According to LAK, SrPb2SnTe3S (Pm) (-2% uniaxial strain along [100]) has a hole effective mass (harmonic mean over directions) of 0.144 m_e.
At the r2SCAN+D3(BJ) level, CTe2 (Pbcn) (+1.2% (001) biaxial strain) shows a hole effective mass (harmonic mean over directions) of 0.522 m_e, an energy difference ΔE with respect to the unstrained lattice of 0.416 meV per atom and a half-trace of the in-plane stress tensor (compression negative) of 0.155 GPa.
According to vdW-DF-cx, CdSe (R-3m) has a hole effective mass (harmonic mean over directions) of 0.328 m_e. Experimentally, CdSe (P63mc) has a hole mass of 0.6 m_e.
According to DFT (r2SCAN), BaO6SrZr2 (R3m) (remark: doubtful) has a hole effective mass (harmonic mean over directions) of 1.285 m_e.
At the TASK level, CdHg2MgTe4 (P3m1) shows a hole effective mass (harmonic mean over directions) of 0.169 m_e.
At the HSE06+D3(BJ) level, C16H4Cl4N4 (P-1) (-0.5% (010) biaxial strain) (remark: doubtful) shows a hole effective mass (harmonic mean over directions) of 1.537 m_e.
At the DFT-PBEsol level, S12WY6 (R-3) (-2.4% (0001) biaxial strain) shows a hole effective mass (harmonic mean over directions) of 0.587 m_e, an energy difference ΔE with respect to the unstrained lattice of 11.71 meV per atom and a half-trace of the in-plane stress tensor (compression negative) of -3.433 GPa.
According to vdW-DF-cx, GaO6ScW (P-31c) (remark: doubtful) has a hole effective mass (harmonic mean over directions) of 2.717 m_e.
At the DFT-PBEsol level, C6Ge6Si3Sn (Pm) (remark: doubtful: the gap is so narrow that the bands may be inverted) shows a hole effective mass (harmonic mean over directions) of 0.491 m_e.
According to optPBE-vdW, Au2InS4Sc (P2221) (remark: doubtful) has a hole effective mass (harmonic mean over directions) of 0.760 m_e.
At the DFT (r2SCAN) level, monoclinic WO3 (P21/c) (+4.5% shear strain between [010] and [001]) shows a hole effective mass (harmonic mean over directions) of 2.271 m_e, an energy difference ΔE with respect to the unstrained lattice of 3.720 meV per atom and a τ of 1.578 GPa.
At the DFT (LDA) level, C24H16S2 (P21/c) (under an applied pressure of 2 GPa) shows a hole effective mass (harmonic mean over directions) of 2.016 m_e.
At the DFT (r2SCAN) level, HINa2 (P4/mmm) shows a hole effective mass (harmonic mean over directions) of 1.379 m_e and a median optical transition energy E_med of 7.219 eV.
According to DFT-PBEsol, La3O6Y (R-3) (remark: doubtful) has a hole effective mass (harmonic mean over directions) of 1.930 m_e.
According to LAK, Au3AsSe3 (R3c) has a hole effective mass (harmonic mean over directions) of 1.129 m_e.
At the DFT-PBEsol level, CdCu2Se3SiTe (Cm) shows a hole effective mass (harmonic mean over directions) of 0.152 m_e.
According to DFT-PBEsol, Ca3O12Sr (C2) has a hole effective mass (harmonic mean over directions) of 2.095 m_e and a median optical transition energy E_med of 9.748 eV.
According to DFT-PBEsol, Ag6CsRbTe4 (C2/m) (under uniaxial strain of +1.6% in the [001] direction, other dimensions fixed) (remark: doubtful: the result may have an error that comes from the set-up or the analysis) has a hole effective mass (harmonic mean over directions) of 0.484 m_e.
At the SOGGA11 level, C10H6O6 (C2/c) (remark: doubtful) shows a hole effective mass (harmonic mean over directions) of 5.021 m_e.
According to TASK, InSe (C2/m) (-0.5% (100) biaxial strain) (remark: doubtful) has a hole effective mass (harmonic mean over directions) of 0.354 m_e. Experiment gives unstrained InSe (γ, R3m) a hole mass of 0.17 m_e (along c, photoluminescence).
At the hybrid DFT (HSE06) level, AsNaO4Zn (I-4) (remark: doubtful) shows a hole effective mass (harmonic mean over directions) of 3.367 m_e.
At the DFT (LDA) level, Mg2P2Sr (I4/mmm) shows a hole effective mass (harmonic mean over directions) of 0.486 m_e.
At the DFT (r2SCAN) level, Cd2Pb3O8 (C2/m) (on the lattice of Cd2Sn3O8) (remark: doubtful) shows a hole effective mass (harmonic mean over directions) of 1.901 m_e.
According to r2SCAN+rVV10, BaO4Pb3 (P-62c) has a hole effective mass (harmonic mean over directions) of 0.955 m_e.